MgCdZn2O4 [P3m1], -1.5% biaxial strain in the (0001) plane
functional: DFT-PBE
out-of-plane strain normal to (0001): 1.251 %

CaMn4O8 [R-3m, #166], (0001) plane strained biaxially by -1%
functional: DFT-PBEsol
out-of-plane strain normal to (0001): 0.740 %